r2SCAN meta-GGA predicts that an O atom (bonded to 2 In and 2 Ga; to 1 In and 2 Ga without the defect; 2.50 Å from the defect) at interstitial H (charge -1; as H on metal; nearest metals Ga at 1.6 Å, In at 2.0 Å, Ga at 2.9 Å, Ga at 3.1 Å and Ga at 3.1 Å) in amorphous InGaZnO4 of low density (5.24 g/cm³) (remark: not checked against measurements; a learned potential made the glass; usually not the lowest form at this charge; without the cell's charged background, about 0.2 eV higher per unit of positive charge; with the core hole its sign may differ) has an O 1s binding energy shift in the initial-state approximation, relative to the O mean in the pristine film of -0.33 eV and an initial-state chemical shift of the O 1s XPS binding energy from the same atom's defect-free value of -0.52 eV.
r2SCAN meta-GGA predicts that an O atom (bonded to 3 In and 1 Ga; 3.73 Å from the defect) at an O vacancy holding one H (charge -1; as H on metal; the missing O was bonded to 2 In and 2 Zn; nearest metals Ga at 1.6 Å, In at 1.6 Å, Zn at 2.1 Å, Ga at 3.2 Å and Zn at 3.4 Å) in amorphous In-Ga-Zn oxide (In:Ga:Zn = 3:1:1) (remark: not checked against measurements; a learned potential made the glass; it may ionize in a larger cell; metals trap two of the electrons, and in HSE06 such forms are almost never as stable as charge +1; without the cell's charged background, about 0.2 eV higher per unit of positive charge; with the core hole its sign may differ) has an O 1s binding energy shift in the initial-state approximation, relative to the O mean in the pristine film of 0.28 eV and an initial-state chemical shift of the O 1s XPS binding energy from the same atom's defect-free value of 0.00 eV.
r2SCAN meta-GGA predicts that an O atom (bonded to 1 In, 1 Ga and 1 Zn; to 1 Ga and 2 Zn without the defect; 2.87 Å from the defect) at an O vacancy (charge +2; the missing O was bonded to 2 In and 2 Zn; nearest metals In at 2.0 Å, In at 2.2 Å, Zn at 2.7 Å, Zn at 3.2 Å and Zn at 3.7 Å) in a-In–Ga–Zn–O with cation ratio In:Ga:Zn = 1:3:2 (remark: not checked against measurements; a learned potential made the glass; without the cell's charged background, about 0.2 eV higher per unit of positive charge; with the core hole its sign may differ) has an O 1s binding energy shift in the initial-state approximation, relative to the O mean in the pristine film of -0.18 eV and an initial-state chemical shift of the O 1s XPS binding energy from the same atom's defect-free value of -0.14 eV.
r2SCAN meta-GGA gives an O atom (bonded to 3 Ga; 2.87 Å from the defect) at an O vacancy holding one H (charge -1; as H on metal; the missing O was bonded to 2 Ga and 2 Zn; nearest metals Ga at 1.8 Å, Ga at 2.2 Å, Zn at 2.4 Å, Zn at 2.6 Å and Zn at 2.9 Å) in a-In–Ga–Zn–O with cation ratio In:Ga:Zn = 1:3:6 (remark: not checked against measurements; a learned potential made the glass; metals trap two of the electrons, and in HSE06 such forms are almost never as stable as charge +1; without the cell's charged background, about 0.2 eV higher per unit of positive charge; with the core hole its sign may differ) an O 1s binding energy shift in the initial-state approximation, relative to the O mean in the pristine film of 0.55 eV and an initial-state chemical shift of the O 1s XPS binding energy from the same atom's defect-free value of -0.15 eV.
r2SCAN meta-GGA gives an O atom (bonded to 1 In and 2 Zn; 3.74 Å from the defect) at an O vacancy holding one H (charge -1; as H on metal; the missing O was bonded to 1 In, 2 Ga and 1 Zn; nearest metals Ga at 1.3 Å, In at 1.7 Å, Zn at 2.7 Å, Ga at 3.1 Å and Zn at 3.3 Å) in amorphous In-Ga-Zn oxide (In:Ga:Zn = 2:1:3) (remark: not checked against measurements; a learned potential made the glass; metals trap two of the electrons, and in HSE06 such forms are almost never as stable as charge +1; without the cell's charged background, about 0.2 eV higher per unit of positive charge; with the core hole its sign may differ) an O 1s binding energy shift in the initial-state approximation, relative to the O mean in the pristine film of -0.64 eV and an initial-state chemical shift of the O 1s XPS binding energy from the same atom's defect-free value of 0.21 eV.
r2SCAN meta-GGA gives an O atom (neighbours Ga at 1.85 Å (which has 5 O), Zn at 1.91 Å (4 O), In at 2.13 Å (7 O)) in a-In–Ga–Zn–O with cation ratio In:Ga:Zn = 1:2:1 (defect-free, quenched sample 2) (remark: not checked against measurements; a learned potential made the glass) an O 1s binding energy shift in the initial-state approximation, relative to the O mean in the pristine film of -0.68 eV.
r2SCAN meta-GGA gives an O atom (bonded to 3 Ga; 2.61 Å from the defect) at interstitial H (charge -1; as H on metal; nearest metals Ga at 1.6 Å, Ga at 1.7 Å, Ga at 2.9 Å, Ga at 3.1 Å and Ga at 3.2 Å) in a-In–Ga–Zn–O with cation ratio In:Ga:Zn = 1:4:1 (remark: not checked against measurements; a learned potential made the glass; usually not the lowest form at this charge; without the cell's charged background, about 0.2 eV higher per unit of positive charge; with the core hole its sign may differ) an O 1s binding energy shift in the initial-state approximation, relative to the O mean in the pristine film of -0.23 eV and an initial-state chemical shift of the O 1s XPS binding energy from the same atom's defect-free value of -0.05 eV.
r2SCAN meta-GGA gives an O atom (bonded to 2 In and 2 Zn; 3.98 Å from the defect) at an O vacancy (charge +2; the missing O was bonded to 2 In, 1 Ga and 1 Zn; nearest metals Zn at 2.0 Å, In at 2.2 Å, Ga at 2.3 Å, In at 2.6 Å and Zn at 3.1 Å) in a-In–Ga–Zn–O with cation ratio In:Ga:Zn = 4:2:3 (remark: not checked against measurements; a learned potential made the glass; without the cell's charged background, about 0.2 eV higher per unit of positive charge; with the core hole its sign may differ) an O 1s binding energy shift in the initial-state approximation, relative to the O mean in the pristine film of -0.08 eV and an initial-state chemical shift of the O 1s XPS binding energy from the same atom's defect-free value of -0.23 eV.